Calculated properties

Within a collision-limit estimate on CCSD(T)//PBE0-D3(BJ), the gas-phase reaction ZnFCl → ZnCl + F (remark: not checked against measurements) is found to have an upper-bound log10 k(p→∞) at 200 °C, with k in s⁻¹ of -39.4, an upper-bound log10 k(p→∞) at 300 °C, with k in s⁻¹ of -29.6 and an upper-bound log10 k(p→∞) at 400 °C, with k in s⁻¹ of -22.7.
Within B2GP-PLYP-D3(BJ)//ωB97X-D3(BJ), the gas-phase ion-pair formation e⁻ + In(MeCp)Me2 → InMe2⁺ + MeCp⁻ + e⁻ (remark: not checked against measurements) is found to have an E_th (thermochemical, 0 K) of 6.75 eV.
Within HSE06-D3(BJ)//r2SCAN+rVV10, HfCl4 adsorbed on a full inhibitor layer of 3-hexyne (bound by hexyne + H* → C6H11*; 2.5 per nm²) on amorphous HfO2 with 6.7 OH per 100 Å² of surface (1.19 nm² supercell) (remark: not checked against measurements; one patch of a glass that a learned potential made) is found to have a non-dissociative adsorption energy (negative if bound) of -1.60 eV.
Within B2GP-PLYP-D3(BJ)//ωB97X-D3(BJ), the gas-phase dissociative ionization e⁻ + CH2(SiMe3)2 → (CH3)3SiCHSi(CH3)3 + H⁺ + 2 e⁻ (parent molecule: bis(trimethylsilyl)methane) (remark: not checked against measurements) is found to have an E_th (thermochemical, 0 K) of 17.68 eV.
Within ωB97X-D3(BJ), gaseous GeMeF2⁻ (singlet, anion of: difluoro(methyl)germanium) is found to have a zero point energy (ZPE) of 1.061 eV, a lowest harmonic frequency of 129 cm⁻¹ and a highest harmonic frequency ω_max of 3119 cm⁻¹.
Within PBE0-D3(BJ) on r2SCAN+rVV10 geometries, one HCl molecule in a-SiO2 (1 OH per 6 Si, Si36O75H6 supercell) (lowest-energy site in one cell, centered 2.79 Å from the nearest atom of the pristine glass, shortest contact H–O 1.69 Å) (remark: not checked against measurements; the glass is a bond-switching model) is found to have an energy of solution from the gas phase (negative if energetically favourable) of -0.40 eV.
Within RPBE, one adsorbed W atom on an Pd(111) substrate (remark: the same calculation in r2SCAN+rVV10 missed its lab check on barriers; the program warned about an electronic state; the slab's magnetism may be an artefact) is found to have a lowest-barrier direction's hop activation energy of 0.102 eV.
Within HSE06+rVV10 on r2SCAN+rVV10 geometries, one calcium atom on an unsupported, defect-free monolayer of 1T-PtS2 (remark: not checked against measurements) is found to have an energy barrier for passing through the monolayer from the landing site of 3.27 eV and an out-of-plane migration barrier through the layer, starting at the deepest site of 3.46 eV.
Within r²SCAN, TaRhGe (Pnma) (r2SCAN structure, axes b < a < c) is found to have a Sharvin conductance per unit area through the (111) plane of 0.123 ×10¹⁵ S/m².
Within r2SCAN+rVV10, polar orthorhombic (Pca21) ZrO2 with La on 6.25% of the cation sites, Ge on 3.12% of the cation sites and compensating vacancies on 1.56% of the O sites (stress-free, one quasi-random Zr29La2GeO63 cell) is found to have an ECN(O) of 3.2 and an average first-shell bond length of O of 2.126 Å.
A Si atom (bonded to 3 C and Cl) of intact adsorbed SiMe3Cl on bare (0001) face of beta-Si3N4 (coverage 0.67 × 10¹⁴ cm⁻²) was studied in HSE06 ΔSCF on r2SCAN+rVV10 geometries (remark: not checked against measurements; the surface is metastable, as it has a lower form; at best metastable, as a reacted form is lower), where its Si 2p3/2 photoelectron line shift in binding energy, with Si coordinated to 3 C and one Cl in TMCS vapor set to zero equals 0.64 eV.
electron-impact dissociative attachment of SnF3Br gas forming SnF2Br and F⁻ was studied in PBE0-D3(BJ)//ωB97X-D3(BJ) (remark: not checked against measurements), where its E_th (thermochemical, 0 K) equals 1.16 eV.
An ordered monolayer of the silanetriol C8H20O3Si (O-H* + R-Si(OH)3 → O-Si(OH)2R* + H2O, R = octyl) on OH-covered (0001) face of α-Al2O3 bearing 15.3 bridging OH groups per square nanometre (packing density 5.11 molecules/nm², 1 per supercell) was studied in r2SCAN+rVV10 on rev-vdW-DF2 geometries (remark: not checked against measurements; the silanes aren't cross-linked), where its ΔE_rxn per molecule (vs uncoated surface + gas, negative if favourable) equals -0.61 eV.
the aqueous oxidation of the Si-H bond of Si(OSiH3)2(SiH3)-H (a cluster model of silicon's native oxide) by HO2⁻ (3 extra explicit H2O, [etchant] = 1 M, multistep oxidation pathway) was studied in PBE0-D3(BJ)/SMD//B3LYP-D4 (remark: this method missed its lab check; the change with temperature is unreliable), where its log10(k_Eyring/s⁻¹) per bond at 80 °C with 1 mol/L etchant equals 5.7.
The reaction Ru(tmm)(CO)3 → C7H5O3Ru* + H* (by C-H scission; Ru(tmm)(CO)3 = tricarbonyl(trimethylenemethane)ruthenium) at a full inhibitor layer of bis(dimethylamino)dimethylsilane (bound by SiMe2(NMe2)2 → SiC6H17N2* + ½ H2; 0.7 per nm²) on bare Co(0001) slab (1.47 nm² supercell) was studied in r2SCAN+rVV10, where its Bader partial charge on the reacting Co atom in the transition-state structure equals 0.05 e, its Bader partial charge on the reacting C atom in the transition-state structure equals -0.41 e and its Bader partial charge on the reacting H atom in the transition-state structure equals -0.10 e.
a pair of neutral Fe and Se atoms in vacuum (CM-frame energies, classical scattering off the repulsive wall of the lowest electronic state found) was studied in scalar-relativistic MP2 (remark: not checked against measurements; less sure, as one determinant describes the pair poorly; far from CCSD(T), as second order isn't enough), where its σ_m at 100 eV equals 3.61 Å², its σ_m at 300 eV equals 2.31 Å² and its σ_m at 1000 eV equals 1.24 Å².